## ordered Ga0.5Al0.5P in P-4m2, Cd_Ga center, 1-in-8 replacement
r²SCAN+D3(BJ)-ATM results
remark: doubtful
substitution energy: 1.74 eV

## L12 TiPd3, Zr_Ti center, 1-in-8 replacement
PET-OMat-S (machine-learned potential) results
substitution energy: -0.63 eV

## ordered Mg0.5Zn0.5O in C2, Al_Zn center (site 3 of 3), 1-in-9 replacement
PET-OMAD-S (machine-learned potential) results
substitution energy: -2.67 eV

## HfZr5N6 in P-1, Ti_Zr center (site 2 of 3), 1-in-10 replacement
r²SCAN results
substitution energy: 0.38 eV

## In2AlAsSb2 in P3m1, Cd substituting for In (next to 1 As and 3 Sb), 1 in 8
PET-OMat-S (machine-learned potential) results
substitution energy: 0.46 eV

## Al3PSb2 in Cm, Sn_P center, 1-in-5 replacement
PBEsol results
remark: doubtful
substitution energy: 1.87 eV

## SiO2 in P1, Ge_Si center (site 2 of 4), 1-in-8 replacement
PBE results
remark: doubtful
substitution energy: 3.49 eV

## LaHg in P4/mmm, Ga_Hg center, doped at 1 in 16, biaxially strained by +3% in the (001) plane
LDA results
remark: doubtful: it includes the strain energy of another functional's geometry
substitution energy: 0.16 eV